Calculated properties

## HLaS in P-6m2, under 12 GPa
PBEsol+D3(BJ) results
directionally averaged hole effective mass (harmonic mean): 0.359 mₑ

## C16H11BrO in P1
TM results
directionally averaged hole effective mass (harmonic mean): 2.689 mₑ

## LaLiNiSi in F-43m
r²SCAN results
directionally averaged hole effective mass (harmonic mean): 0.948 mₑ

## La4O8Pt in Cmmm
r²SCAN results
remark: doubtful
directionally averaged hole effective mass (harmonic mean): 9.250 mₑ

## AlInLa2O6 in R-3
MS2 results
remark: doubtful
directionally averaged hole effective mass (harmonic mean): 1.782 mₑ

## AsBrPo in P3m1
LDA (VWN) results
remark: doubtful: the gap is so narrow that the bands may be inverted
directionally averaged hole effective mass (harmonic mean): 0.140 mₑ

## Ag2BiCl6K in R-3
r²SCAN results
remark: doubtful
directionally averaged hole effective mass (harmonic mean): 4.212 mₑ

## BeNa2F4 in I-42m
PBEsol+D3(BJ) results
directionally averaged hole effective mass (harmonic mean): 4.146 mₑ

## Y3AlO6 in R3
PBEsol results
remark: doubtful
directionally averaged hole effective mass (harmonic mean): 2.127 mₑ

## MoO4Zn2 in C2/c, uniaxially strained by +2.4% along [010]
TASK results
directionally averaged hole effective mass (harmonic mean): 0.437 mₑ

## PdSe2Br6 in P-1
r2SCAN+D3(BJ) results
remark: doubtful
directionally averaged hole effective mass (harmonic mean): 1.199 mₑ

## zirconium tungstate (ZrW2O8) in P-3m1
r2SCAN+rVV10 results
remark: doubtful
directionally averaged hole effective mass (harmonic mean): 4.173 mₑ

## Pb7Se3Te4 in R-3m, uniaxially strained by +0.8% along [0001]
r²SCAN results
directionally averaged hole effective mass (harmonic mean): 0.136 mₑ
strain-induced change in total energy: 0.266 meV per atom
applied uniaxial stress (σ > 0 for tension): 0.349 GPa

## PbFCl-type bismuth oxybromide
vdW-DF2 results
remark: doubtful
directionally averaged hole effective mass (harmonic mean): 1.071 mₑ

## Li5PSe in P4/mmm
PBEsol+D3(BJ) results
remark: doubtful
directionally averaged hole effective mass (harmonic mean): 0.427 mₑ

## C6H8Cl6Cu2N4 in P-1, -2.4% (001) biaxial strain, out-of-plane dimension fixed
r2SCAN+D3(BJ) results
remark: not the ground state; doubtful
directionally averaged hole effective mass (harmonic mean): 1.438 mₑ